compound, space group, system, functional, remark, surface energy per unit area [J m⁻²], experimental value
α-LiAlO2, R-3m, "(11-20) surface, 7.0 Å film", CHGNet 0.3.0 (machine-learned potential), -, 1.51, -
orthorhombic In2GaAsSb2 (010), No. 44, film 6.6 angstroms in thickness, r2SCAN, -, 0.54, -
hexagonal Ge3C (11-20), No. 187, film 7.2 angstroms in thickness, PBEsol, -, 0.10, -
hcp zirconium (0001), -, film 15.4 angstroms in thickness, MACE-MPA-0 (machine-learned potential), -, 1.46, "Zr (α (hcp), P63/mmc): mean surface energy = 1.9 J/m²"
trigonal CaMg2Bi2 (0001), No. 164, film 15.2 angstroms in thickness, MACE-MPA-0 (machine-learned potential), -, 0.45, -
tetragonal SnIrO4 (110), No. 109, film 6.9 angstroms in thickness, PBE, doubtful: it includes the strain energy of another functional's geometry, 1.29, -
monoclinic LiCuO2 (100), No. 12, film 12.5 angstroms in thickness, SevenNet-0 (machine-learned potential), -, 0.19, -
cubic Mo4GaSe8 (001), No. 216, film 10.1 angstroms in thickness, SevenNet-l3i5 (machine-learned potential), -, 0.25, -
rhombohedral ordered In0.4Ga0.2Al0.4As (11-20), No. 160, film 8.3 angstroms in thickness, PBEsol, -, 0.62, -
tetragonal HfTi2N2O (110), No. 107, film 4.3 angstroms in thickness, LDA, -, 1.52, -
eta2-AlCu (100), -, film 5.9 angstroms in thickness, EAM (force field), -, 1.54, -
monoclinic Ag2Ni3Sn2 (010), No. 8, film 10.0 angstroms in thickness, r2SCAN, -, 1.14, -
rhombohedral YScIn2N4 (11-20), No. 166, film 6.7 angstroms in thickness, LDA, doubtful: it includes the strain energy of another functional's geometry, 2.11, -
ZrO2, Pca21, "(100) surface, 10.5 Å film", r2SCAN+rVV10, "doubtful: the cells may differ in a second way, such as a distortion that only some of them made, so their differences needn't come from the stated change", 1.70, ZrO2 (phase not stated): mean surface energy = 0.6 J/m²
rutile germanium(IV) oxide (100), -, film 4.5 angstroms in thickness, PBE+D3(BJ), doubtful: it includes the strain energy of another functional's geometry, 1.08, -
gupeiite (triiron silicide), -, "(110) surface plane, film 5.9 angstroms in thickness", r2SCAN, doubtful: it includes the strain energy of another functional's geometry, 2.16, -
antifluorite dilithium sulfide (110), No. 225, film 6.0 angstroms in thickness, LDA (VWN), doubtful: it includes the strain energy of another functional's geometry, 0.65, -
KMnS2, C2/c, "(001) surface, 9.7 Å film", RPBE+U, doubtful: it includes the strain energy of another functional's geometry, 0.14, -
orthorhombic CoFe (010), No. 74, film 7.9 angstroms in thickness, EAM (force field), -, 1.76, -
ScAlN2, P4/mmm, "(110) surface, 6.4 Å film", SCAN, doubtful: it includes the strain energy of another functional's geometry, 1.15, -
Li2Sn5, P4/mbm, "(100) surface, 10.2 Å film", PBEsol, -, 0.58, -
cubic CuAl3 (111), No. 221, film 11.4 angstroms in thickness, PET-OMat-S (machine-learned potential), -, 0.74, -
tetragonal Ir2ZnB2 (101), No. 139, film 5.8 angstroms in thickness, PBE, -, 2.02, -
trigonal ordered Mg0.5Zn0.5O (11-20), No. 156, film 9.8 angstroms in thickness, PBE+D3, doubtful: it includes the strain energy of another functional's geometry, 1.45, -
tetragonal WMo2 (001), No. 139, film 18.8 angstroms in thickness, PBEsol, -, 3.59, -
monoclinic ordered LiGa0.5Al0.5O2 (010), No. 12, film 4.3 angstroms in thickness, MACE-MPA-0 (machine-learned potential), -, 1.77, -
rhombohedral AsP (11-20), No. 160, film 16.3 angstroms in thickness, SevenNet-l3i5 (machine-learned potential), -, 0.48, -
NbTiN2, P3m1, "(11-20) surface, 6.4 Å film", r2SCAN, doubtful: it includes the strain energy of another functional's geometry, 1.39, -
hexagonal KCaCO3F (11-20), No. 187, film 5.2 angstroms in thickness, PBE, -, 0.40, -
tetragonal ZrTa2 (100), No. 139, film 6.7 angstroms in thickness, EAM (force field), -, 2.15, -
hexagonal cesium cadmium tribromide (10-10), -, film 6.8 angstroms in thickness, PET-MAD-S 1.6 (machine-learned potential), -, 0.12, -
CdO, Fm-3m, "(001) surface, 9.4 Å film", SevenNet-0 (machine-learned potential), -, 0.52, "CdO (Fm-3m): mean surface energy = 0.5 J/m² (rough surface enthalpy from heat of dissolution of powder, heat of solution calorimetry)"